Calculated properties

Si$_{3}$N$_{4}$/GaN (polar faces), Ga atom (bonded to 4 N at 1.94 to 1.97 Å; 3.6 Å from the defect's centre; 4.0 Å into the GaN from the interface at the N face (000-1) of GaN) at interstitial H (charge +1; 5.2 Å into the GaN from the interface at the N face (000-1) of GaN) in a stack by r²SCAN ΔSCF on HSE06 geometries (remark: atoms' shifts narrowly missed their lab check; one small model of the interface) -> defect-induced shift in the Ga 2p binding energy of the same atom 0.39 eV
amorphous gallium zinc oxide with an atomic Ga:Zn ratio of 5:1, Ga atom (neighbours O at 1.84, 1.84 and 1.87 Å; H at 1.55 Å; nearest metal Ga at 2.78 Å; 1.55 Å from the defect) at an O vacancy holding two H (charge 0; as two H on metals; the missing O was bonded to 3 Ga; nearest metals Ga at 1.7 Å, Ga at 1.9 Å, Ga at 2.3 Å, Ga at 3.3 Å and Ga at 3.4 Å) by r²SCAN ΔSCF (remark: not checked against measurements; a learned potential made the glass) -> Ga 2p binding energy relative to the average for gallium in the defect-free film -0.10 eV
amorphous Ga$_{2}$O$_{3}$, Ga atom (neighbours O at 1.87, 1.93, 1.93, 1.95 and 1.97 Å; nearest metal Ga at 2.86 Å), defect-free, melt-quenched sample 8 by HSE06 ΔSCF on r²SCAN geometries (remark: not checked against measurements; a learned potential made the glass) -> Ga 2p binding energy relative to the average for gallium in the defect-free film -0.12 eV
zinc-blende GaP (F-43m), Te on P's site next to a vacancy of P, charge 0, atom: Ga with 2 P at 2.40 Å, 1 Ga at 2.61 Å and 1 Te at 2.99 Å, 1.9 Å from the defect by r²SCAN ΔSCF (remark: such values missed their lab check, which had only other elements; one k-point can split like atoms by about 0.3 eV) -> binding-energy shift of the Ga 2p photoemission peak from its position in the defect-free material -0.02 eV, Ga 2p BE shift due to initial-state effects, relative to the perfect lattice 0.06 eV, screening contribution to the Ga 2p binding-energy shift with respect to the pristine crystal -0.08 eV